Computed values

N at the asymmetric 82° grain boundary (-1 3 -2)/(-1 0 1) in C54 TiSi2, lowest arrangement found, 4.97 solute atoms per nm², with a the shortest axis and c the longest
functional: r²SCAN
remark: not checked against measurements; the solute changed the boundary's structure; a lower structure may exist
average segregation energy per solute atom relative to the most stable site in bulk TiSi2 (negative if bound): -1.47 eV